According to DD-RSH-CAM, an interstitial iron atom in sellaite (MgF2) (remark: the guest may have taken a host atom's site) has a distance between Fe and its nearest neighbor F in the +2 charge state of 1.87 Å, a distance between Fe and its nearest neighbor F in the -1 charge state of 2.10 Å and a distance between Fe and its nearest neighbor F in the -2 charge state of 2.12 Å.

At the DD-PBE0 level, O_i defect in amorphous In-Ga-Zn oxide, cation ratio In:Ga:Zn = 2:1:2 (site mean) (remark: a learned potential made the glass; not checked against measurements; it may sooner change its charge at most sites; a lower hop is often missed) shows a lowest single-hop barrier (charge 0, the O-O bond passes to another pair of O) of 1.47 eV.

At the RPBE//rev-vdW-DF2 level, the reaction Ru(hfac)2(CO)2* → Ru(hfac)(CO)2* + hfac* on Ru(0001) precovered with 5.0 H per nm² (1.59 nm² cell, hfac: hexafluoroacetylacetonate) (remark: the search may have missed a lower arrangement of the layer; the clean surface was searched harder than the layer; DFT didn't follow the whole path; the clean surface's value is doubtful; it binds differently on the clean surface; the top lies below the separated reactants or products) shows a transition-state destabilization relative to the clean surface, both energies referenced to the gas (positive = less stable) of 0.24 eV.

At the rev-vdW-DF2 level, the reaction Ni(CH2CHCH2)(Cp)* → Ni(Cp)* + CH2CHCH2* on Ni/Si-terminated NiSi(111) precovered with 2.6 Si per nm² (1.16 nm² cell) (remark: this method missed its lab check on clean surfaces' barriers) shows a forward activation barrier from the adsorbed reactant of 0.50 eV.

According to hybrid DFT (HSE06), the silicon–titanium complex (Si_Al–Ti_Al) in wurtzite AlN (charge 0, spin 1, about C1 symmetry, nucleus: Al with 4 N at 1.85 to 1.91 Å, 2.95 Å from the atom with the most spin) has a ²⁷Al quadrupolar coupling constant of 1.49 MHz, an asymmetry parameter η of 0.71, a spin-up minus spin-down electron count in the atom's Voronoi cell of 0.016 electrons, a N_s↑ − N_s↓ in the atom's PAW sphere of 0.002 electrons and an integrated d spin density inside the atomic PAW sphere of 0.004 electrons.

According to DFT (r2SCAN), a Si dangling bond (backed by two Si and one O) near the interface of HfSiO4 on Si(001) (0.7 Å into the Si from interface 1, the upper (001) face of Si against HfSiO4, total charge 0, reaction: Si-H + HCl → Si-Cl + H2) (remark: one path at one site in one model; not checked against measurements) has an E_TS − E_IS of 0.70 eV.

According to LAK on r2SCAN geometries, an In atom (neighbours O at 2.10, 2.10, 2.16, 2.17, 2.21 and 2.45 Å; nearest metal Ga at 3.06 Å; 5.3 Å from the defect) at an O vacancy with one H 4.1 Å away (charge 0; as H on metal; the missing O was bonded to 2 In, 1 Ga and 1 Zn; the metals nearest to the vacant site are In at 1.9 Å, In at 2.1 Å, Zn at 2.2 Å, Ga at 3.3 Å and Ga at 3.4 Å) in amorphous InGaZnO4 (remark: not checked against measurements; a learned potential made the glass; it may ionize in a larger cell; the isotropic part lacks core polarization; this form is never the stable one in HSE06) has an isotropic ¹¹⁵In HFCC of 102 MHz, an A_min(¹¹⁵In) (hyperfine principal value of smallest magnitude) of 100 MHz, a middle eigenvalue of the In-115 hyperfine matrix (ordered by magnitude) of 100 MHz and a principal ¹¹⁵In hyperfine coupling constant of greatest magnitude of 105 MHz.

According to r2SCAN+rVV10, WCl5 on an initially clean (110) surface of InP (molecular adsorption, coverage 0.68 nm⁻²) (remark: this method missed its lab check) has a binding energy to the surface (negative if bound) of -2.12 eV.

According to DFT (r2SCAN), an O atom (bonded to 2 In and 1 Ga; 2.92 Å from the defect) at an O vacancy (charge 0; the missing O was bonded to 1 In and 2 Ga; nearest metals In at 1.6 Å, Ga at 1.8 Å, Ga at 2.1 Å, In at 2.9 Å and In at 3.6 Å) in amorphous indium gallium zinc oxide with an atomic ratio of In:Ga:Zn = 2:3:1 (remark: not checked against measurements; a learned potential made the glass; with the core hole its sign may differ) has a ΔE_B(O 1s, initial state) with respect to the pristine-film O average of -0.67 eV and an initial-state O 1s core-level shift (CLS) from the same atom's binding energy in the pristine structure of 0.15 eV.

At the ωB97X-D3(BJ) level, the gas-phase reaction Hf(MeCp)2(CH3)2 + Si(OH)(CH3)(OSiH3)2 → Hf(OSi(CH3)(OSiH3)2)(MeCp)(CH3)2 + MeCpH (second reactant: a molecular model of a silanol beside a methyl; surface modeled: a low-k organosilicate; MeCpH: 1-methylcyclopentadiene) shows an interatomic distance R(Hf-O) of the newly created bond in the first product of 1.96 Å, a Hf-O Mayer BO (bond formed, product 1) of 0.92, a q_Hf (Hirshfeld, product 1) of 0.68 e, a newly formed H–C bond distance in product 2 of 1.11 Å and a Mayer bond order of the new H-C bond in the second product of 0.92.

According to LAK ΔSCF on r2SCAN geometries, an O atom (of a hydroxyl; neighbours Ga at 1.89 Å (which has 4 O), Zn at 2.02 Å (4 O), Zn at 2.20 Å (5 O); H at 1.007 Å; 1.01 Å from the defect) at interstitial H (charge +1; as a hydroxyl; nearest metals Ga at 2.4 Å, Zn at 2.5 Å, Zn at 2.5 Å, Ga at 2.6 Å and Ga at 2.8 Å) in a-Ga-Zn-O (cation ratio Ga:Zn = 5:1) (remark: a learned potential made the glass; without the cell's charged background, about 0.2 eV higher per unit of positive charge) has an O 1s chemical shift in binding energy, referenced to the average of all O sites in the defect-free film of 1.29 eV.

According to DD-RSH-CAM, a tungsten substitutional on aluminum in ordered Ga0.875Al0.125As (F-43m, cubic) (alloy with ordered site occupancies) has a maximum stable charge state of 1 e and a lowest stable charge state of -1 e.

At the rev-vdW-DF2 level, an ordered monolayer of the alkyne C10H18 (Si-H* + R-C≡CH → Si-CH=CHR*, R = octyl) on hydrogen-terminated silicon (110) surface with a single hydrogen atom on every outermost silicon atom (4.79 molecules per square nanometre, with 2 in the computational cell) (remark: not checked against measurements) shows an average reaction energy per adsorbate (uncoated surface and gas as reference, negative = favourable) of -2.59 eV and an area-normalised energy of reaction between the uncoated substrate and the vapour (negative when exothermic) of -12.4 eV/nm².

According to DD-r2SCAN, the nitrogen–silicon complex (N_O–Si_Al) in rhombohedral LaAlO3 (R-3c, rhombohedral) (global-minimum configuration found for each charge state) (remark: rough, as the host's stress is far from linear; not checked against measurements) has a linear pressure coefficient of ε(+1/0) − E_VBM of -4 meV/GPa and a pressure derivative of the (+1/0) level depth below the conduction-band minimum of -5 meV/GPa.

At the r2SCAN+rVV10 level, NH2 adsorbed on 4H-SiC(000-1), with one H on each top C atom (coverage 1.02 per nm², reacted: NH3 (with H from the surface, unbound)) (remark: not checked against measurements; other products may be lower) shows a reactive adsorption energy relative to the gas-phase molecule (negative = exothermic) of -0.64 eV.

At the rev-vdW-DF2 level, Al(CH3CH(CH2)CH3)2Cl* → Al(CH3CH(CH2)CH3)2* + Cl* on the Al-terminated NiAl(100) surface (remark: this method puts whole depositions too far uphill) shows a reaction energy with each species adsorbed separately of -0.22 eV.

According to CCSD(T)//ωB97X-D3(BJ), gaseous PdCpF (name: (cyclopentadienyl)fluoropalladium) (remark: not checked against measurements; a ground state's spin is unsure) has an adiabatic ionization potential of 7.82 eV, a vertical electron affinity EA_v of 1.73 eV and an EA (adiabatic) of 2.10 eV.

According to DFT (r2SCAN), a vacancy of Ge next to interstitial H in alpha-quartz GeO2 (P3121) (charge 0, C1 symmetry, local vibrational mode: the 3rd highest of 4, in a phonon gap) (remark: its lab check passed, but had no case like this; may lie within the host's longitudinal optical band) has a vibrational frequency in the harmonic approximation of 633 1/cm.

At the DFT (r2SCAN) level, an O atom (bonded to 2 In and 1 Ga; to 2 In, 1 Ga and 1 Zn without the defect; 2.37 Å from the defect) at an O vacancy (charge +2; the missing O was bonded to 4 In; nearest metals In at 2.2 Å, In at 2.4 Å, In at 2.5 Å, In at 2.7 Å and In at 3.6 Å) in amorphous indium gallium zinc oxide with an atomic ratio of In:Ga:Zn = 4:1:1 (remark: not checked against measurements; a learned potential made the glass; without the cell's charged background, about 0.2 eV higher per unit of positive charge; with the core hole its sign may differ) shows a ΔE_B(O 1s, initial state) with respect to the pristine-film O average of 0.34 eV and an initial-state O 1s core-level shift (CLS) from the same atom's binding energy in the pristine structure of 0.42 eV.

According to r2SCAN+rVV10, the reaction La* + SiF4(g) → [1 Si in La's place, with 1 F adsorbed]* + LaF3(g) at a top La atom (originally bonded to 6 O) on pristine (0001) facet of h-La2O3 (surface unit cell of 1.20 nm²) (remark: not checked against measurements) has an energy change of the conversion reaction of 0.78 eV.

According to a mean-field microkinetic model on rev-vdW-DF2 (worse than guessing on published processes), thermal ALD of Ir on Ir(100) using Ir(CH2CHCH2)(CO)3 and H2 (doses: 10 Pa for 2 s then 100 Pa for 10 s, with 5 s purges) (remark: this model missed its lab check; the precursor already loosens a ligand as it lands; the model has no sink for the precursor's carbon, so any that stays limits growth; no sign that the precursor is stable; rests on which adsorbates are assumed to crowd each other; the precursor may go on decomposing, so the real window may end far lower; the film may be impure; the window has gaps) has an upper bound of the ALD temperature window, 50–400 °C scan of 250 °C.

According to hybrid DFT (HSE06), the phosphorus–silicon complex (P_Si–Si_Hf) in hafnon (HfSiO4) (charge 0, spin 1/2, about C1 symmetry, nucleus: O with 2 Si at 1.66 to 1.77 Å and 1 Hf at 2.29 Å, 1.77 Å from the atom with the most spin) has a ¹⁷O A_iso of -82.6 MHz, an electron–nuclear dipolar coupling constant T for ¹⁷O (A∥ = A_iso + 2T) of -8.34 MHz, a ¹⁷O nuclear quadrupole coupling e²Qq/h of -5.05 MHz, an asymmetry parameter η of 0.69, a spin-up minus spin-down electron count in the atom's Voronoi cell of 0.054 electrons and a N_s↑ − N_s↓ in the atom's PAW sphere of 0.009 electrons.

At the harmonic transition-state theory on r2SCAN+rVV10//rev-vdW-DF2 level, the elementary step CHNC* + * → CH* + CN* on Pt(111) (remark: the same calculation in rev-vdW-DF2 missed its lab check on barriers) shows a base-10 logarithm of the forward reaction rate constant in s⁻¹ at 200 °C of 5.0, a base-10 logarithm of the forward reaction rate constant in s⁻¹ at 300 °C of 6.5, a base-10 logarithm of the forward reaction rate constant in s⁻¹ at 400 °C of 7.5 and a log10 of the reverse rate coefficient in s⁻¹ per surface site at 300 °C, for unit coverages of the reacting species of 0.0.

According to ωB97M-V//ωB97X-D3(BJ), the gas-phase ion-pair formation e⁻ + GeMe3(dmp) → GeMe3⁻ + dmp⁺ (rearranged) + e⁻ (dmp: 3-dimethylaminopropyl) (remark: not checked against measurements) has a thermochemical threshold at 0 K of 7.06 eV.